Relaxed structures from a DFT study of Ca on Y's site next to N on O's site in Y2O3 (Ia-3)

They can include metastable forms and reference structures, such as a clean host or a free molecule. Learned potentials proposed many of the starting structures, and made any amorphous part.

A periodic cell (CaNO95Y63, charge -1, net moment 1 μB), relaxed in DD-r2SCAN (26.7% exact exchange):
160
Lattice="0 -10.5661 -10.5661 10.5661 0 10.5661 -10.5661 -10.5661 0" pbc="T T T"
O -1.615 -11.834 -9.409
O -4.125 -14.229 -9.295
O -6.54 -16.952 -8.966
Y -7.905 -18.469 -7.892
Y -4.928 -15.84 -7.918
Y -2.64 -13.202 -7.919
Y -0.338 -10.564 -7.926
O -6.547 -14.684 -6.879
O -4.018 -11.718 -6.882
O 1.249 -9.4 -6.878
O -6.488 -19.465 -6.511
O -4.12 -17.442 -6.54
O -1.155 -12.164 -6.546
O -8.991 -17.095 -6.421
O -3.675 -14.572 -6.427
O -1.612 -9.298 -6.44
Y -5.283 -13.205 -5.623
Y -0.002 -7.925 -5.628
Y -2.638 -16.195 -5.278
Y -7.926 -15.505 -5.285
Y -2.642 -10.91 -5.28
Y 2.655 -10.22 -5.307
Y -5.29 -18.496 -4.943
Y 0.003 -13.206 -4.935
O -3.68 -19.867 -4.122
O -6.887 -17.112 -4.122
O -1.599 -14.582 -4.119
O 1.589 -11.829 -4.115
O -3.683 -9.299 -4.135
O -1.152 -17.453 -4.01
O -6.437 -14.253 -4.02
O -4.125 -12.168 -4.014
O 1.151 -8.958 -4.012
O -1.158 -6.88 -4.02
O -4.01 -17.005 -3.674
O -9.306 -14.704 -3.693
O 1.268 -14.692 -3.673
O -1.271 -11.72 -3.676
O 4.015 -9.412 -3.667
Y -7.93 -13.225 -2.656
Y -2.636 -7.928 -2.651
Y -2.64 -18.492 -2.64
Y -5.627 -15.855 -2.642
Y -0.34 -15.853 -2.635
Y -2.643 -13.207 -2.636
Y 2.643 -13.2 -2.648
Y -4.941 -10.566 -2.633
Y 0.347 -10.564 -2.644
Y 5.627 -10.565 -2.642
Y 2.639 -7.927 -2.647
Y -0.35 -5.284 -2.644
O -6.551 -11.759 -1.651
O -1.27 -19.982 -1.603
O 1.27 -17.016 -1.601
O -4.011 -14.701 -1.606
O 4.016 -11.719 -1.597
O -1.262 -9.403 -1.605
O 1.263 -6.437 -1.603
O -1.154 -14.247 -1.265
O -9.444 -12.205 -1.298
O 1.157 -12.166 -1.263
O -4.109 -8.952 -1.296
O 6.441 -8.963 -1.264
O 4.126 -6.892 -1.267
O -1.165 -3.687 -1.27
O -1.595 -17.121 -1.151
O -6.892 -14.598 -1.169
O 3.677 -14.573 -1.157
O -3.684 -11.832 -1.154
O 6.885 -11.834 -1.154
O 1.604 -9.297 -1.154
O -1.608 -6.549 -1.158
Y 0.014 -18.501 -0.338
Y -5.294 -13.212 -0.345
Y 5.281 -13.206 -0.344
Y -0.003 -7.925 -0.345
Y 2.647 -16.19 0.005
Y -2.64 -15.506 0.002
Y -7.938 -10.992 -0.02
Y 2.64 -10.911 0
Y -2.651 -10.212 0.008
Y 7.924 -10.223 0
Y 2.638 -5.628 0.001
Y -2.639 -4.928 0.002
Y -0.003 -13.204 0.348
Y -5.231 -7.886 0.324
Y 5.281 -7.925 0.344
Y -0.009 -2.653 0.35
N -6.951 -9.24 1.019
O 1.602 -14.574 1.157
O -6.499 -12.238 1.215
O -1.6 -11.83 1.156
O 3.681 -9.301 1.158
O 6.884 -6.555 1.152
O -3.646 -6.51 1.185
O 1.59 -4.029 1.154
O 1.154 -17.436 1.269
O -4.123 -14.255 1.262
O 4.126 -12.166 1.269
O -1.14 -8.962 1.27
O 9.406 -8.966 1.267
O 1.158 -6.891 1.268
O -1.266 -14.692 1.599
O 1.27 -11.719 1.605
O -3.985 -9.353 1.557
O 6.547 -9.412 1.602
O 4.016 -6.444 1.599
O -1.27 -4.124 1.609
O 1.232 -1.188 1.603
Y 0.34 -15.846 2.64
Y -2.655 -13.198 2.646
Y 2.642 -13.208 2.643
Ca -5.602 -10.576 2.643
Y -0.344 -10.565 2.643
Y 4.937 -10.566 2.643
Y -2.649 -7.932 2.642
Y 2.641 -7.924 2.641
Y 7.922 -7.927 2.641
Y 0.346 -5.283 2.646
Y 5.626 -5.281 2.64
Y 2.651 -2.625 2.647
O -3.983 -11.76 3.716
O 1.27 -9.411 3.682
O -1.26 -6.437 3.693
O 9.29 -6.44 3.674
O 4.015 -4.142 3.68
O 1.159 -14.24 4.012
O -1.143 -12.171 4.012
O 4.126 -8.965 4.016
O 6.434 -6.893 4.013
O 1.145 -3.694 4.025
O 3.682 -11.831 4.128
O -1.596 -9.3 4.132
O 1.607 -6.555 4.126
O 6.884 -4.032 4.118
O 3.641 -1.307 4.174
Y 0.002 -7.925 4.94
Y 5.277 -2.624 4.925
Y -2.652 -10.916 5.275
Y 2.641 -10.221 5.285
Y 7.919 -5.628 5.277
Y 2.642 -4.936 5.282
Y -0.006 -13.209 5.623
Y 5.28 -7.924 5.629
O 1.599 -11.838 6.427
O 3.676 -6.555 6.44
O 8.957 -4.017 6.437
O 1.16 -8.966 6.55
O 4.123 -3.682 6.551
O 6.43 -1.605 6.564
O -1.272 -11.73 6.883
O 4.018 -9.412 6.883
O 6.548 -6.437 6.881
Y 0.338 -10.572 7.919
Y 2.651 -7.939 7.944
Y 4.934 -5.277 7.917
Y 7.919 -2.641 7.921
O 6.544 -4.126 8.967
O 4.13 -6.865 9.29
O 1.588 -9.321 9.4

A periodic cell (CaNO95Y63, charge +2, net moment 2 μB), relaxed in r2SCAN:
160
Lattice="0 -10.6089 -10.6089 10.6089 0 10.6089 -10.6089 -10.6089 0" pbc="T T T"
O -1.623 -11.895 -9.455
O -4.151 -14.352 -9.341
O -6.597 -17.038 -9.027
Y -7.977 -18.536 -7.952
Y -2.658 -13.27 -7.951
Y -0.359 -10.609 -7.957
Y -4.97 -15.923 -7.945
O -6.58 -14.764 -6.913
O -4.028 -11.774 -6.91
O 1.269 -9.448 -6.927
O -4.109 -17.544 -6.586
O -1.171 -12.218 -6.576
O -6.539 -19.527 -6.544
O -9.014 -17.177 -6.465
O -3.704 -14.651 -6.462
O -1.624 -9.322 -6.459
Y -0.013 -7.954 -5.65
Y -5.305 -13.262 -5.646
Y -2.658 -16.242 -5.271
Y -7.955 -15.566 -5.301
Y -2.657 -10.948 -5.298
Y 2.649 -10.241 -5.292
Y -5.317 -18.556 -4.964
Y -0.004 -13.256 -4.964
O -3.677 -19.921 -4.138
O -6.917 -17.179 -4.144
O -1.604 -14.638 -4.147
O 1.611 -11.882 -4.149
O -3.7 -9.326 -4.097
O -1.155 -17.519 -4.025
O -6.469 -14.304 -4.031
O -4.155 -12.209 -4.024
O 1.163 -8.99 -4.04
O -1.184 -6.908 -4.028
O -4.032 -17.061 -3.695
O -9.344 -14.752 -3.7
O 1.274 -14.752 -3.691
O -1.276 -11.767 -3.689
O 4.036 -9.441 -3.689
Y -5.658 -15.913 -2.652
Y -0.339 -15.913 -2.652
Y -7.952 -13.269 -2.653
Y -2.657 -13.279 -2.67
Y 0.371 -10.61 -2.682
Y 5.649 -10.598 -2.668
Y 2.656 -7.948 -2.651
Y -0.345 -5.305 -2.652
Y -2.658 -18.547 -2.634
Y 2.636 -13.254 -2.641
Y -4.96 -10.619 -2.636
Y -2.654 -7.937 -2.647
O -1.276 -20.059 -1.616
O 1.274 -17.074 -1.614
O -4.032 -14.765 -1.61
O -6.573 -11.776 -1.615
O 4.039 -11.772 -1.625
O -1.252 -9.458 -1.642
O 1.265 -6.465 -1.604
O -1.155 -14.307 -1.279
O -9.447 -12.227 -1.265
O 1.17 -12.208 -1.282
O 6.454 -9.009 -1.281
O 4.14 -6.913 -1.273
O -1.184 -3.7 -1.277
O -1.604 -17.188 -1.158
O -6.917 -14.646 -1.16
O 3.693 -14.635 -1.164
O -3.677 -11.904 -1.166
O 6.909 -11.891 -1.209
O 1.607 -9.333 -1.162
O -1.606 -6.588 -1.152
O -4.103 -9.053 -1.117
Y -0.005 -18.57 -0.341
Y -5.317 -13.269 -0.341
Y 5.305 -13.264 -0.347
Y 0.017 -7.949 -0.346
Y -2.514 -10.347 -0.129
Y 2.616 -16.229 -0.007
Y -2.659 -15.584 -0.035
Y -7.962 -10.976 -0.013
Y 2.671 -10.942 -0.003
Y 7.952 -10.269 -0.007
Y 2.653 -5.651 -0.004
Y -2.656 -4.978 0
Y 0.048 -13.273 0.309
Y 5.303 -7.956 0.341
Y -5.407 -7.867 0.264
Y -0.012 -2.654 0.346
O -1.556 -11.92 1.136
O -6.889 -9.279 1.087
O 1.613 -14.632 1.162
O -6.538 -12.297 1.239
O 3.701 -9.331 1.161
O -3.704 -6.696 1.166
O 6.905 -6.566 1.157
O 1.596 -4.039 1.162
O 1.145 -17.505 1.269
O -4.11 -14.282 1.28
O 4.158 -12.216 1.268
O -1.228 -9.025 1.263
O 9.438 -9 1.271
O 1.149 -6.932 1.281
O -1.252 -14.778 1.588
O 1.284 -11.759 1.605
O 6.581 -9.443 1.605
O 4.029 -6.453 1.609
O -1.285 -4.171 1.603
O 1.269 -1.161 1.623
O -3.757 -10.056 2.146
Y -2.527 -13.377 2.581
Ca -6.026 -10.605 2.649
Y 7.951 -7.948 2.646
Y 0.361 -5.294 2.642
Y 5.639 -5.295 2.64
Y 2.635 -2.68 2.648
Y 0.36 -15.923 2.663
Y 2.667 -13.254 2.652
Y -0.329 -10.609 2.653
Y 4.972 -10.609 2.652
Y 2.666 -7.963 2.653
Y -2.527 -7.84 2.721
N -3.632 -10.993 2.986
O 1.284 -9.459 3.7
O -1.252 -6.438 3.715
O 9.324 -6.437 3.701
O 4.012 -4.181 3.723
O 1.148 -14.284 4.024
O -1.233 -12.197 4.045
O 4.159 -9.002 4.036
O 6.458 -6.864 4.036
O 1.147 -3.711 4.036
O 3.701 -11.886 4.143
O 1.614 -6.585 4.143
O 6.905 -3.911 4.137
O -1.557 -9.297 4.166
O 3.731 -1.327 4.217
Y 0.048 -7.944 4.994
Y 5.203 -2.745 5.044
Y 2.67 -10.275 5.307
Y 7.953 -5.63 5.305
Y 2.616 -4.989 5.313
Y -2.512 -10.867 5.436
Y 0.017 -13.27 5.653
Y 5.305 -7.953 5.652
O 6.507 -1.554 6.418
O 1.607 -11.885 6.466
O 3.694 -6.583 6.47
O 9.003 -4.021 6.457
O 1.17 -9.008 6.586
O 4.138 -3.714 6.599
O -1.251 -11.759 6.947
O 4.039 -9.445 6.929
O 6.577 -6.457 6.924
Y 2.636 -7.964 7.946
Y 0.371 -10.606 7.986
Y 4.955 -5.305 7.958
Y 7.955 -2.672 7.952
O 6.577 -4.151 8.989
O 4.138 -6.896 9.317
O 1.61 -9.335 9.453

A periodic cell (CaNO95Y63, charge +1, net moment 1 μB), relaxed in r2SCAN:
160
Lattice="0 -10.6089 -10.6089 10.6089 0 10.6089 -10.6089 -10.6089 0" pbc="T T T"
O -1.633 -11.892 -9.454
O -4.153 -14.357 -9.341
O -6.597 -17.046 -9.02
Y -7.984 -18.547 -7.951
Y -2.661 -13.272 -7.953
Y -0.368 -10.606 -7.956
Y -4.966 -15.936 -7.944
O -6.571 -14.769 -6.907
O -4.028 -11.775 -6.91
O 1.249 -9.445 -6.921
O -4.123 -17.547 -6.578
O -1.174 -12.218 -6.576
O -6.564 -19.51 -6.527
O -9.024 -17.175 -6.462
O -3.699 -14.655 -6.464
O -1.634 -9.32 -6.458
Y -5.302 -13.267 -5.644
Y -0.019 -7.949 -5.647
Y -2.655 -16.258 -5.288
Y -7.958 -15.568 -5.3
Y -2.659 -10.949 -5.296
Y 2.64 -10.24 -5.298
Y -5.324 -18.561 -4.96
Y -0.007 -13.257 -4.963
O -1.607 -14.642 -4.154
O -3.679 -19.931 -4.148
O -6.92 -17.178 -4.136
O 1.601 -11.88 -4.146
O -3.699 -9.327 -4.102
O -1.154 -17.525 -4.033
O -6.469 -14.302 -4.029
O -4.153 -12.21 -4.024
O 1.151 -8.987 -4.031
O -1.189 -6.903 -4.027
O -4.03 -17.064 -3.696
O -9.343 -14.753 -3.695
O 1.276 -14.753 -3.695
O -1.279 -11.766 -3.691
O 4.03 -9.445 -3.682
Y -0.341 -15.917 -2.66
Y -7.956 -13.264 -2.65
Y -2.656 -13.276 -2.663
Y 2.642 -13.25 -2.652
Y 0.357 -10.607 -2.665
Y 5.652 -10.6 -2.672
Y -0.349 -5.303 -2.651
Y -2.655 -18.556 -2.647
Y -5.654 -15.91 -2.65
Y -4.957 -10.617 -2.631
Y -2.655 -7.948 -2.635
Y 2.651 -7.948 -2.647
O -1.279 -20.061 -1.611
O 1.276 -17.074 -1.615
O -4.03 -14.762 -1.611
O -6.579 -11.767 -1.614
O 4.046 -11.776 -1.625
O -1.264 -9.456 -1.619
O 1.265 -6.461 -1.604
O -1.147 -14.311 -1.293
O -9.457 -12.224 -1.269
O 1.186 -12.208 -1.288
O 6.455 -9.005 -1.282
O 4.14 -6.911 -1.271
O -1.188 -3.699 -1.276
O -1.606 -17.19 -1.165
O -6.918 -14.643 -1.161
O 3.692 -14.637 -1.169
O -3.682 -11.903 -1.161
O 6.911 -11.888 -1.201
O 1.609 -9.334 -1.157
O -1.607 -6.585 -1.152
O -4.119 -9.046 -1.138
Y 5.308 -13.267 -0.351
Y -0.006 -18.568 -0.344
Y -5.321 -13.261 -0.333
Y 0.01 -7.956 -0.34
Y -2.553 -10.35 -0.054
Y 2.624 -16.238 -0.003
Y -2.649 -15.573 -0.025
Y -7.96 -10.969 0.004
Y 2.676 -10.944 -0.003
Y 7.949 -10.265 -0.006
Y 2.651 -5.645 0
Y -2.659 -4.984 0.001
Y 0.065 -13.286 0.301
Y -5.403 -7.896 0.281
Y 5.306 -7.948 0.342
Y -0.016 -2.653 0.345
O -1.477 -11.917 1.077
O -6.906 -9.282 1.1
O 1.636 -14.641 1.172
O -6.547 -12.292 1.242
O 3.706 -9.329 1.16
O -3.705 -6.705 1.168
O 6.911 -6.564 1.157
O 1.588 -4.037 1.161
O 1.136 -17.501 1.268
O -4.117 -14.287 1.266
O 4.173 -12.216 1.269
O -1.184 -9.011 1.274
O 9.435 -8.996 1.272
O 1.161 -6.925 1.278
O -1.249 -14.756 1.576
O 1.314 -11.765 1.607
O 6.581 -9.439 1.608
O 4.036 -6.449 1.609
O -1.29 -4.167 1.602
O 1.251 -1.157 1.62
O -3.75 -10.041 2.053
Y -2.561 -13.279 2.561
Y -0.322 -10.621 2.643
Y 7.949 -7.94 2.649
Y 0.346 -5.305 2.642
Y 5.648 -5.276 2.637
Y 2.632 -2.658 2.649
Y 0.348 -15.907 2.66
Y 2.674 -13.259 2.654
Ca -5.911 -10.583 2.681
Y 4.973 -10.608 2.653
Y 2.668 -7.96 2.65
Y -2.579 -7.931 2.719
N -3.62 -11.097 2.957
O 1.295 -9.46 3.695
O -1.27 -6.475 3.695
O 9.318 -6.434 3.703
O 4.01 -4.17 3.713
O 1.162 -14.287 4.029
O -1.184 -12.22 4.034
O 4.164 -8.999 4.036
O 6.456 -6.857 4.036
O 1.137 -3.716 4.035
O 3.708 -11.886 4.148
O 1.612 -6.584 4.139
O 6.905 -3.893 4.131
O -1.54 -9.317 4.175
O 3.702 -1.318 4.217
Y 0.041 -7.954 4.98
Y 5.202 -2.716 5.023
Y -2.578 -10.887 5.346
Y 2.671 -10.273 5.307
Y 7.948 -5.616 5.302
Y 2.619 -4.984 5.303
Y 0.012 -13.261 5.648
Y 5.308 -7.95 5.654
O 6.486 -1.569 6.446
O 1.608 -11.882 6.466
O 3.692 -6.582 6.469
O 9.002 -4.018 6.46
O 1.173 -9.007 6.583
O 4.142 -3.712 6.586
O -1.274 -11.747 6.912
O 4.042 -9.444 6.927
O 6.576 -6.456 6.923
Y 2.638 -7.968 7.949
Y 7.955 -2.657 7.942
Y 0.355 -10.608 7.971
Y 4.954 -5.305 7.956
O 6.577 -4.15 8.988
O 4.144 -6.903 9.324
O 1.603 -9.335 9.448

A periodic cell (CaNO95Y63, charge -1, net moment 1 μB), relaxed in r2SCAN:
160
Lattice="0 -10.6089 -10.6089 10.6089 0 10.6089 -10.6089 -10.6089 0" pbc="T T T"
O -1.621 -11.884 -9.449
O -4.144 -14.286 -9.331
O -6.569 -17.02 -9.003
Y -4.949 -15.904 -7.951
Y -2.651 -13.255 -7.952
Y -0.339 -10.607 -7.958
Y -7.935 -18.549 -7.928
O -6.576 -14.745 -6.907
O -4.032 -11.764 -6.911
O 1.256 -9.441 -6.906
O -4.139 -17.513 -6.569
O -1.158 -12.214 -6.574
O -6.511 -19.546 -6.542
O -3.69 -14.63 -6.452
O -1.619 -9.334 -6.464
O -9.027 -17.167 -6.446
Y -0.001 -7.957 -5.651
Y -5.305 -13.259 -5.645
Y -2.649 -16.26 -5.3
Y -7.958 -15.569 -5.307
Y -2.653 -10.954 -5.302
Y 2.666 -10.263 -5.329
Y -5.312 -18.571 -4.965
Y 0.003 -13.26 -4.956
O -3.698 -9.335 -4.154
O -3.695 -19.945 -4.141
O -6.915 -17.184 -4.141
O -1.606 -14.639 -4.138
O 1.596 -11.879 -4.135
O -1.155 -17.524 -4.025
O -6.461 -14.311 -4.034
O -4.144 -12.217 -4.028
O 1.153 -8.994 -4.027
O -1.16 -6.908 -4.035
O -4.024 -17.072 -3.689
O -9.342 -14.765 -3.708
O 1.275 -14.754 -3.688
O -1.279 -11.765 -3.691
O 4.029 -9.453 -3.683
Y -2.651 -18.567 -2.651
Y -5.649 -15.919 -2.652
Y -7.962 -13.278 -2.666
Y 2.653 -13.254 -2.659
Y 0.348 -10.607 -2.655
Y 5.649 -10.607 -2.653
Y -2.647 -7.96 -2.662
Y 2.65 -7.959 -2.658
Y -0.351 -5.306 -2.655
Y -0.341 -15.917 -2.646
Y -2.654 -13.26 -2.647
Y -4.962 -10.609 -2.643
O -6.579 -11.805 -1.657
O -1.277 -20.064 -1.609
O 1.277 -17.083 -1.608
O -4.025 -14.763 -1.613
O 4.03 -11.764 -1.604
O -1.269 -9.444 -1.611
O 1.27 -6.462 -1.609
O -1.157 -14.305 -1.272
O -9.484 -12.253 -1.305
O 1.159 -12.216 -1.27
O -4.127 -8.989 -1.303
O 6.465 -8.999 -1.271
O 4.145 -6.92 -1.274
O -1.168 -3.702 -1.277
O -1.602 -17.193 -1.154
O -6.92 -14.655 -1.171
O 3.692 -14.63 -1.16
O -3.699 -11.882 -1.157
O 6.913 -11.883 -1.156
O 1.611 -9.333 -1.156
O -1.615 -6.577 -1.161
Y 0.013 -18.575 -0.338
Y -5.316 -13.264 -0.346
Y 5.302 -13.26 -0.345
Y -0.003 -7.957 -0.346
Y 2.657 -16.255 0.005
Y -2.65 -15.569 0.002
Y -7.967 -11.032 -0.017
Y 2.65 -10.954 0
Y -2.662 -10.255 0.007
Y 7.956 -10.265 0
Y 2.648 -5.651 0.001
Y -2.65 -4.949 0.002
Y -0.003 -13.258 0.349
Y 5.302 -7.957 0.345
Y -5.256 -7.92 0.324
Y -0.008 -2.663 0.351
N -6.976 -9.276 1.023
O 1.609 -14.631 1.159
O -6.521 -12.283 1.224
O -1.607 -11.88 1.159
O 3.695 -9.337 1.16
O 6.912 -6.583 1.155
O -3.661 -6.539 1.189
O 1.598 -4.043 1.157
O 1.156 -17.507 1.275
O -4.142 -14.312 1.269
O 4.145 -12.215 1.276
O -1.144 -8.998 1.277
O 9.447 -9.002 1.274
O 1.16 -6.919 1.275
O -1.273 -14.754 1.606
O 1.276 -11.765 1.611
O 6.575 -9.453 1.608
O -4.002 -9.395 1.565
O 4.03 -6.468 1.606
O -1.277 -4.143 1.616
O 1.239 -1.191 1.611
Y 0.341 -15.911 2.651
Y -2.665 -13.251 2.657
Y 2.653 -13.262 2.653
Ca -5.622 -10.619 2.655
Y -0.346 -10.608 2.653
Y 4.958 -10.609 2.654
Y -2.661 -7.964 2.653
Y 2.651 -7.956 2.652
Y 7.954 -7.959 2.652
Y 0.347 -5.304 2.656
Y 5.649 -5.302 2.651
Y 2.662 -2.634 2.658
O -3.999 -11.804 3.731
O 1.277 -9.451 3.697
O -1.267 -6.461 3.708
O 9.326 -6.464 3.689
O 4.029 -4.16 3.694
O 1.161 -14.297 4.027
O -1.147 -12.22 4.027
O 4.145 -9.001 4.03
O 6.458 -6.921 4.027
O 1.148 -3.708 4.039
O 3.697 -11.88 4.147
O 1.614 -6.583 4.145
O 6.912 -4.046 4.137
O -1.603 -9.336 4.151
O 3.657 -1.313 4.19
Y 5.298 -2.634 4.946
Y 0.001 -7.957 4.961
Y -2.662 -10.959 5.297
Y 2.651 -10.263 5.307
Y 7.951 -5.65 5.298
Y 2.653 -4.957 5.303
Y -0.005 -13.262 5.645
Y 5.301 -7.956 5.651
O 1.606 -11.887 6.452
O 3.69 -6.583 6.464
O 8.993 -4.031 6.461
O 1.162 -9.002 6.58
O 4.141 -3.696 6.579
O 6.455 -1.612 6.592
O -1.279 -11.775 6.911
O 4.032 -9.452 6.911
O 6.576 -6.461 6.909
Y 4.955 -5.298 7.949
Y 0.339 -10.616 7.952
Y 2.662 -7.971 7.976
Y 7.951 -2.652 7.954
O 6.573 -4.145 9.003
O 4.149 -6.893 9.325
O 1.597 -9.355 9.442
